Computed values

At the r2SCAN+rVV10 level, the etch step HCl(g) → Cl (on 3 Cu) + H (on 3 Cu) (HCl breaking its H-Cl bond) on Cu (111) surface, no adsorbates (surface area of 0.88 nm² per cell) shows a net Bader charge on the reacting Cl atom at the saddle point of -0.42 e and a net Bader charge on the reacting H atom at the saddle point of 0.10 e.
According to HSE06, free-standing hexagonal BN monolayer with one B atom replaced by Bi (remark: depends on the cell's size; a lower bound, as the guest's own compounds aren't counted; not checked against measurements) has a defect formation energy in the neutral charge state, B-rich limit, elemental solid Bi reference of 5.55 eV and a defect formation energy in the neutral charge state, N-rich limit, elemental solid Bi reference of 2.88 eV.